Simulation summary

BaRu2O8 (P-1) was studied in hybrid DFT (HSE06), where its max. atomic spin moment ms equals 0.526 Bohr magnetons.